{"compound": "GaF3(01-12) at its fivefold site", "system": "reaction Ga(NH2)3* → Ga vacancy + Ga(NH2)3(g) at a top Ga atom (originally bonded to 5 F), 2.01 nm² cell", "method": "ωB97M-V//r2SCAN+rVV10", "remark": "not checked against measurements", "desorption energy of the etching product [eV]": 5.97}
{"compound": "In-Ga-Zn oxide (amorphous, 3:2:1 metal atomic ratio)", "system": "O atom (bonded to 2 In and 1 Zn; 3.50 Å from the defect) at interstitial H (charge -1; as a hydroxyl; nearest metals Zn at 2.2 Å, Zn at 2.4 Å, Zn at 2.5 Å, In at 3.0 Å and In at 3.1 Å)", "method": "r²SCAN", "remark": "not checked against measurements; a learned potential made the glass; the structure isn't a minimum in HSE06; it may ionize in a larger cell; metals trap two of the electrons, and in HSE06 such forms are almost never as stable as charge +1; without the cell's charged background, about 0.2 eV higher per unit of positive charge; with the core hole its sign may differ", "O 1s XPS binding energy shift (initial-state approximation) referenced to the mean of all O sites in the defect-free film [eV]": -0.34, "initial-state contribution to the O 1s binding energy shift, referenced to the same atom with no defect present [eV]": -0.09}
{"compound": "Rh2Si", "space_group": "#62", "system": "(100) face, Co2Si-type structure, axes b < a < c, 16.4 Å slab, relaxed in the 1×1 cell, cut between atomic planes 0.72 Å apart, with Rh outermost on both sides, on one of the slab's two faces, for the Rh atom 1.05 Å below the outermost atom", "method": "r²SCAN", "atomic displacement along the outward surface normal from the bulk-truncated position [Å]": -0.32, "lateral atomic relaxation from the bulk-truncated position [Å]": 0.01, "Bader effective charge Q [e]": -0.57, "shortest Rh-Si interatomic distance [Å]": 2.402}
{"compound": "cubic Y2O3", "system": "calcium at the yttrium position complexed with nitrogen at the oxygen position, charge -1, spin 1/2, on the Y site with 6 O at a mean 2.28 Å, about C1 symmetry, nucleus: N with 3 Y at 2.27 to 2.34 Å and 1 Ca at 2.51 Å, part of the defect and with the most spin", "method": "DD-PBE0 on HSE06 geometries", "¹⁴N isotropic hyperfine coupling constant [MHz]": 12.3, "¹⁴N anisotropic hyperfine constant b (A∥ = a + 2b) [MHz]": 36.3, "¹⁴N NQCC [MHz]": 6.57, "integrated spin magnetization in the atom's Voronoi volume [electrons]": 0.882}